With r2SCAN, we obtain for W6Mo (space group R-3) an average volume per atom of 15.9 A^3/atom.
Calculations on CaTi3O6 (space group P4/mmm) with PBEsol yield an average volume per atom of 11.1 A^3/atom.
With PBE+U, we obtain for LiCr4Mn3O12 (space group Im-3) an average volume per atom of 10.2 A^3/atom.
With PET-OMat-S (machine-learned potential), we obtain for Cs2LiBiI6 (space group P4/mmm) an average volume per atom of 48.3 A^3/atom.